First-principles data

Compound  Case  Method  Remark  Forward barrier from the adsorbed state [eV]  Transition-state energy relative to the separated reactants [eV]  Reverse barrier height measured from the adsorbed product state [eV]
α-cristobalite SiO2(101) with 4.9 single silanols per nm²  reaction O-BH2* + H2O → O-BH(OH)* + H2 (co-reactant's ligand exchange; following O-H* + BH3 → O-BH2* + H2; the grafted B is bonded to one O of the surface), 1.63 nm² cell  r2SCAN+rVV10  this method missed its lab check on barriers  0.76  -0.18  1.27